TiGeTe₄, 2D sheet by DFT-LDA -> electron affinity 4.4 eV
Mn₂Rh₃Sb (P3̄m1), (101̄0) facet, 11.3 Å slab by DFT (PBEsol) -> density of states within about 0.2 eV of the Fermi level 0.470 states/eV per atom, spin polarisation near the Fermi level 32.40 %, largest spin moment on one atom 4.034 μB
Y₄Au₃Zn (P4/mmm), (110) facet, 10.1 Å slab by HSE12s -> density of states within about 0.2 eV of the Fermi level 0.697 states/eV per atom
TiVCoAl (F-43m), (110) surface, 6.3 Å film by r2SCAN+rVV10 (remark: doubtful) -> largest spin moment on one atom 2.322 μB
HfCrP (P6̄2m) by HSE06 hybrid DFT -> energy of formation -0.7 eV per atom
AgZn₂InTe₄ (I4̄2m), Pb(In) center, sublattice concentration 1/4 by r2SCAN+rVV10 (remark: doubtful: it includes the strain energy of another functional's geometry) -> substitution energy 1.2 eV
CaW₂B₆ (Immm) by r2SCAN+rVV10 -> density of states within about 0.4 eV of the Fermi level 0.263 states/eV per atom
La2PdIn2 (C2/m) by rev-vdW-DF2 -> energy of formation -0.6 eV per atom
SrMoF₆ (P312) by r2SCAN meta-GGA -> lattice constant a 5.392 Å, lattice constant c 5.354 Å
TiNb3C2P2 (P3m1) by MACE-MPA-0 (machine-learned potential) (remark: without LO-TO splitting) -> top optical phonon 537 cm⁻¹
HgSb₂ (P3̄m1) by r2SCAN meta-GGA -> density of states within about 0.4 eV of the Fermi level 0.316 states/eV per atom
OsRuRh₈ (P2/m) by SevenNet-0 (machine-learned potential) -> bulk modulus 251 GPa
Y₄AgZn (P4/mmm), (110) facet, 7.5 Å slab by HSE06 hybrid DFT -> theoretical band gap 0.0 eV
Cu₈Al (I4/mmm) by r2SCAN+D3(BJ)-ATM -> theoretical band gap 0.0 eV
Hf₂Ni₁₂Si₇ (P3̄), Ga(Si) center (6-fold site), sublattice concentration 1/14 by DFT (PBEsol) -> substitution energy 0.4 eV
Co₃Pd₂Ni₃ (R3m), (112̄0) facet, 6.4 Å slab by N12 -> density of states within about 0.2 eV of the Fermi level 1.361 states/eV per atom, spin polarisation near the Fermi level -72.69 %, largest spin moment on one atom 1.820 μB